Computed values

initially bare Pd(111), after adsorbing 3.8 F per nm², 0.79 nm² cell by r2SCAN+rVV10 (remark: from a provisional projection; its electronic state is in doubt; r2SCAN+rVV10's magnetism here may be an artefact) → initial-state average ICOHP of the back bonds to Pd left unbroken, for surface Pd that gains 1 added F neighbors -0.91 eV, ICOHP_avg,after of retained Pd–Pd back bonds for surface Pd coordinated by 1 added F -0.85 eV
Mn migration along the Ti-terminated Cu(111)/TiN(111) coincidence interface, coincidence-site match of 4:3 surface cells, θ = 30°, TiN strain -2.4%, -2.4% by RPBE (remark: the same calculation in r2SCAN missed its lab check; an idealized interface) → activation energy difference relative to bulk diffusion, along the easiest direction -0.31 eV, ΔQ + E_seg for the direction of lowest activation energy, with ΔQ = Qgb − Q_bulk -0.35 eV
bare monoclinic ZrO2(-111), C atom (bonded to H, 2 C and Zr; one of 5 alike) of intact adsorbed ZrCp(NMe2)3, coverage 0.75 per nm² by PBEsol ΔSCF on r2SCAN+rVV10 geometries (remark: not checked against measurements) → C 1s CLS vs. gaseous ZrCp(NMe2)3 (C bonded to H, 2 C and Zr) 0.26 eV
Zr diffusion along the Σ5 (310)[001] symmetric tilt grain boundary in fcc Cu by DFT (PBEsol) (remark: the same calculation in r2SCAN missed its lab check) → ΔE_sub of Zr relative to the most stable Zr state there 0.00 eV, substitutional zirconium–copper vacancy pair energy relative to the most stable zirconium state there 0.52 eV, relative energy of the Zr interstitial or interstitialcy, referenced to the most stable Zr state there 0.24 eV
CH3 on the methylcyclopentadienyl-modified Ir(211) slab (initial MeCp surface density 1.6 per nm²), lateral cell area: 1.82 nm² by optB88-vdW//rev-vdW-DF2 (remark: the same calculation in rev-vdW-DF2 missed its lab check on clean surfaces; the clean surface's cell may differ in width) → adsorption energy difference from the bare surface (positive if weaker) 0.10 eV
amorphous-phase HfAl2O5, reaction Hf-O + NH3 → Hf-NH2 + H-O of one molecule with one Hf-O bond, for one 2.07 Å Hf–O linkage taken as typical, its attacked Hf having 7 bonds to O and its outgoing O having 1 to Al and 2 to Hf, at 109° and 114° to the linkage by r2SCAN+rVV10 (remark: this method missed its lab check on reaction energies; a learned potential made the glass; other bonds change too; the search is unsure in glasses with a metal; the molecule splits at another bond first; the attacked bond doesn't fully break) → net reaction energy E_rxn (reference: molecule in vacuum and empty glass matrix, negative values favorable) 1.82 eV
the reaction NH3* + O* → NH2* + OH* on Mo/Si-terminated tetragonal MoSi2(110) by optB88-vdW//rev-vdW-DF2 (remark: the same calculation in rev-vdW-DF2 missed its lab check) → Ea relative to separately adsorbed reactants 1.01 eV
hydrolytic cleavage of the silicon–oxygen bond of the low-k organosilicate model compound Si(CH3)(OH)2-OSiH3 by H3O⁺ in aqueous acid, 1 M etchant, 4 more waters treated explicitly, associative channel by ωB97M-V/SMD//B3LYP-D4 (remark: this method missed its lab check; probably too high, as the hydronium must stay beside the bond) → electronic energy of the entrance-channel complex relative to the separated-reactant asymptote -42.0 kJ mol⁻¹, ΔE_elec of TS1 (Si–O formation, 2 H transfers) vs. separated reactants 14.6 kJ mol⁻¹, electronic energy of the intermediate adduct with respect to the isolated reactants 12.9 kJ mol⁻¹, electronic energy of the second transition state (Si–O bond breaking with hydrogen transfer) with respect to the isolated reactants 21.1 kJ mol⁻¹, relative electronic energy of the product complex (separated reactants set to zero) -21.5 kJ mol⁻¹
beta-trisilicon tetranitride (P63/m, No. 176), (Hf_Si + P_Si) complex, charge -1, atom: Hf with 5 N at 2.01 to 2.30 Å, part of the defect by PBEsol ΔSCF on r2SCAN geometries (remark: such values missed their lab check, which had only other elements; the frozen core may make Hf's shifts 10 to 20% too large) → Hf 4f XPS chemical shift vs. Hf on the Si site (q = 0) -0.15 eV
rutile GeO2 (P42/mnm), Al on Ge's site next to Si on Ge's site, charge 0, spin 1/2, about Cs symmetry, nucleus: Al with 6 O at 1.84 to 2.01 Å, part of the defect, 2.01 Å from the atom with the most spin by r2SCAN on HSE06 geometries (remark: the isotropic part lacks core polarization) → ²⁷Al isotropic hyperfine coupling constant -11.7 MHz, b(²⁷Al) = (A∥ − A_iso)/2 0.47 MHz
amorphous InGaZnO4 of low density (5.53 g/cm³), O atom (bonded to 2 Ga and 1 Zn; 3.26 Å from the defect) at interstitial H (charge -1; as H on metal; nearest metals Ga at 1.5 Å, Ga at 2.7 Å, Ga at 2.8 Å, Ga at 3.2 Å and Zn at 3.3 Å) by HSE06 on r2SCAN geometries (remark: such values missed their lab check; a learned potential made the glass; usually not the lowest form at this charge; includes a lasting rearrangement of the glass) → oxygen-17 quadrupolar coupling C_Q 6.11 MHz
alpha-aluminium oxide, (Zn_Al + Cu_i) complex, charge +1, spin 1/2, about C1 symmetry, nucleus: Al with 6 O at 1.83 to 1.97 Å and 1 Cu at 2.28 Å, 2.28 Å from the atom with the most spin by DD-PBE0 on HSE06 geometries (remark: the isotropic part lacks core polarization) → ²⁷Al isotropic hyperfine coupling constant -4.95 MHz, b(²⁷Al) = (A∥ − A_iso)/2 0.98 MHz
trigonal tantalum heminitride (Ta2N) (P-31m, No. 162), vacancy-mediated rhodium diffusion, substitutional on the Ta site, paired with V_Ta by optB86b-vdW on r2SCAN geometries (remark: the same calculation in r2SCAN missed its lab check) → activation energy for diffusion with a frozen-in vacancy concentration 2.77 eV
ZnS (F-43m), in tension along [110], other stresses relaxed by r2SCAN meta-GGA → d(Zn–S) of the most stretched bond at tensile strain ε = 27.5% 2.598 angstrom, d(Zn–S) of the most stretched bond at tensile strain ε = 30% 2.627 angstrom, d(Zn–S) of the most stretched bond at tensile strain ε = 32.5% 2.656 angstrom
Ag at the (11-22)[1-100] symmetric tilt boundary in hexagonal close-packed Ru, number of solute atoms per unit GB area = 1.06 nm⁻² by DFT (PBEsol) (remark: the same calculation in r2SCAN missed its lab check) → strongest-binding-site segregation energy, relative to the most stable site in bulk Ru (negative if bound) -0.45 eV
amorphous oxide with a metal composition of In:Ga:Zn = 3:1:2, O atom (bonded to 3 In and 1 Zn; 3.60 Å from the defect) at interstitial H (charge +1; as a hydroxyl; nearest metals Zn at 2.3 Å, Zn at 2.5 Å, Zn at 2.8 Å, Ga at 3.1 Å and Zn at 3.1 Å) by HSE06 on r2SCAN geometries (remark: such values missed their lab check; a learned potential made the glass) → oxygen-17 quadrupolar coupling C_Q -3.44 MHz